Computed values

Formula; Symmetry; Theory; Electronic density of states N(E_F) with SO coupling [per eV per atom]
AgPdSbTe3; Pnma; r²SCAN+rVV10; 0.17